Simulation summary

Task: estimate the result of a mean-field microkinetic model on rev-vdW-DF2 (worse than guessing on published processes) for thermal-mode ALD of TiN, step 1 TiCl₄, step 2 (CH₃)₃CNH₂, on the TiN(100) growth surface with both N and Ti in the terminating layer (doses: 10 Pa for 2 s then 100 Pa for 10 s, with 5 s purges) (remark: this model missed its lab check; the model lacks some of a nitride's states, so a lack of growth may be false; no growth of TiN; that may be false, as this functional puts deposition too far uphill).
Answer: net GPC (N, 100 °C) 0.00 atoms/nm², net GPC (Ti, 100 °C) 0.00 atoms/nm², net GPC (N, 200 °C) 0.00 atoms/nm², net GPC (Ti, 200 °C) 0.00 atoms/nm², net GPC (N, 300 °C) 0.00 atoms/nm² and net GPC (Ti, 300 °C) 0.00 atoms/nm²